We ran HSE on the (001) surface of KGaH2 (Cmcm) (4.5 Å film) and found that its ionization energy is 3.46 eV.
When the (11-20) surface of Pb2CdSnTe4 (R3m) (4.5 Å film) is calculated with GGA-PBEsol, the ionization energy is 4.90 eV.
We ran GGA-PBEsol on the (010) surface of Sr4SbBr5 (C2/m) (9.2 Å film) and found that its ionization energy is 3.84 eV.
When a two-dimensional (2D) nanosheet of Bi2STeI2 (No. 6) (1-layer) is calculated with rVV10 (remark: doubtful), the ionization energy is 6.27 eV.
We ran HSE on the (11-20) surface of KYO2 (No. 194) (d_slab = 8.6 Å) and found that its ionization energy is 3.80 eV.
We ran r²SCAN on the (0 1 0) surface of ZnBi2F8 (No. 12) (d_slab = 11.0 Å) and found that its ionization energy is 7.81 eV.
We ran HSEsol on the (0 1 0) surface of La2ScTiO6 (No. 14) (d_slab = 8.5 Å) (remark: doubtful: this k-mesh is coarse for a metal) and found that its ionization energy is 3.72 eV.
When a two-dimensional (2D) nanosheet of Te2As2S (No. 2) (1-layer) is calculated with mBEEF, the ionization energy is 5.49 eV.
When the (1 0 0) surface of BaSr2CaSb2O (No. 107) (d_slab = 4.9 Å) is calculated with r²SCAN, the ionization energy is 2.57 eV.
When the (0 1 0) surface of PbSn5Se6 (No. 12) (d_slab = 12.7 Å) is calculated with HSEsol+SOC, the ionization energy is 4.92 eV.
When the (1 0 0) surface of ordered In0.6Ga0.4As0.4Sb0.6 (No. 119) (d_slab = 8.7 Å) is calculated with r²SCAN, the ionization energy is 4.70 eV.
When the (110) surface of CsAlSe2 (Ama2) (8.3 Å film) is calculated with r²SCAN, the ionization energy is 5.20 eV.
We ran rev-vdW-DF2 on a sheet of InGa3Te2Se2 (Cm) (2 layers) (remark: doubtful) and found that its ionization energy is 5.50 eV.
We ran r2SCAN+SOC on the (1 1 0) surface of Ba3ZnN2O (No. 123) (d_slab = 14.4 Å) and found that its ionization energy is 2.42 eV.
When the (0 0 1) surface of ZnSi2O5 (No. 63) (d_slab = 14.6 Å) is calculated with HSE, the ionization energy is 8.55 eV.
When the (11-20) surface of ZnMoN2 (No. 186) (d_slab = 5.8 Å) is calculated with HSEsol, the ionization energy is 4.02 eV.